{"compound": "trigonal Pt3P2S8", "space_group": "P-3m1", "method": "HSE06 hybrid DFT", "calculated band-gap energy [eV]": 3.2}
{"compound": "tetragonal SrCu2Si2", "space_group": "I4/mmm", "system": "(101) face", "method": "r2SCAN meta-GGA", "E_vac − EF [eV]": 2.3}
{"compound": "monoclinic OsAsSe", "space_group": "P21/c", "method": "r2SCAN meta-GGA", "density [g/cm3]": 10.68, "energy relative to competing phases [meV per atom]": 23, "E_coh [eV/atom]": 4.80, "experimental value": "density 10.77 g/cm³ (arsenopyrite type, 298 K, X-ray density)"}
{"compound": "orthorhombic DyMnOs", "space_group": "Imma", "method": "r2SCAN meta-GGA", "lowest antisite pair formation energy [eV]": 0.44}
{"compound": "rhombohedral Ba3Ta2O8", "space_group": "R-3m", "method": "DD-RSH-CAM with spin-orbit coupling", "calculated band-gap energy [eV]": 7.7}
{"compound": "tetragonal NbW8", "space_group": "I4/mmm", "method": "r2SCAN meta-GGA", "incompressibility [GPa]": 302}
{"compound": "rhombohedral TiW7S16", "space_group": "R3m", "method": "HSE06+D3", "density [g/cm3]": 7.67, "energy relative to competing phases [meV per atom]": 54}
{"compound": "monoclinic Mn9Co4Ga11", "space_group": "C2/m", "system": "(001) face", "method": "r2SCAN meta-GGA", "surface energy per unit area [J m-2]": 1.2}
{"compound": "wurtzite-derived Zn3MoN4", "system": "start: r²SCAN", "method": "GW (G0W0 from r2SCAN)", "calculated band-gap energy [eV]": 3.3}
{"compound": "Ag16Mg8Ga7SbF56", "space_group": "C2/m", "method": "r2SCAN meta-GGA", "formation energy from the elements [eV/atom]": -2.5}
{"compound": "tetragonal CrCd4In7Sn4As16", "space_group": "I-4", "system": "(114) face", "method": "r2SCAN meta-GGA", "surface energy per unit area [J m-2]": 0.6}
{"compound": "orthorhombic BaLaGaO4", "space_group": "P212121", "method": "HSE06 hybrid DFT", "calculated band-gap energy [eV]": 5.7}
{"compound": "rhombohedral AgAsO3", "space_group": "R-3", "method": "r2SCAN+rVV10", "formation energy from the elements [eV/atom]": -1.0}
{"compound": "rhombohedral ordered PbSe0.25S0.75", "space_group": "R-3m", "system": "(01-18) face", "method": "r2SCAN+rVV10", "ionisation energy [eV]": 4.6}
{"compound": "tetragonal Pd2Ag", "space_group": "I4/mmm", "system": "(001) face", "method": "r2SCAN meta-GGA", "surface energy per unit area [J m-2]": 1.4}
{"compound": "Cu2CdSnSe2S2", "space_group": "C2", "method": "HSE06 hybrid DFT", "magnetization M [μB/atom]": 0.0}
{"compound": "monoclinic Ca5Pd2", "space_group": "C2/c", "system": "(100) face", "method": "r2SCAN meta-GGA", "energy of hydrogen adsorption with the regularized-restored SCAN (r²SCAN) functional [eV]": -0.62}
{"compound": "rhombohedral Fe6Co", "space_group": "R-3m", "method": "r2SCAN meta-GGA", "magnetization M [μB/atom]": 2.5}
{"compound": "cubic perovskite strontium titanate", "method": "HSE06 hybrid DFT", "calculated minimum vertical gap between the valence and conduction bands [eV]": 3.73, "calculated band gap with SOC [eV]": 3.34, "density [g/cm3]": 5.16, "energy relative to competing phases [meV per atom]": -35, "experimental value": "smallest direct gap 3.75 eV (cubic perovskite), band gap 3.3 eV (cubic perovskite, indirect, approximate), density 5.13 g/cm³ (isometric, single crystal)"}
{"compound": "Ag3SbS4", "space_group": "I-42m", "method": "r2SCAN meta-GGA", "lowest antisite pair formation energy [eV]": 2.59}
{"compound": "Ca3Pd3In", "space_group": "Cmcm", "method": "r2SCAN meta-GGA", "magnetization M [μB/atom]": 0.0}
{"compound": "BiGa24Al7N32", "space_group": "P1", "system": "no spin", "method": "r2SCANh", "cell volume per atom [Å³/atom]": 11}
{"compound": "tetragonal TiTcGa", "space_group": "I4mm", "method": "r2SCAN meta-GGA", "density [g/cm3]": 8.05, "energy relative to competing phases [meV per atom]": -70, "E_coh [eV/atom]": 5.18}
{"compound": "tetragonal Eu3Tl2", "space_group": "P4/mbm", "method": "r2SCAN+rVV10", "cell volume per atom [Å³/atom]": 33}